First-principles data

Within rev-vdW-DF2, Bi_Nb in NbWSe4 (P-3m1) (16.7% Bi) is found to have a density of states within about 0.4 eV of the Fermi energy of 0.363 states/eV per atom. WC-type molybdenum phosphide(11-20) (4.9 Å film) was studied in GGA-PBE, where its work function Φ equals 4.74 eV.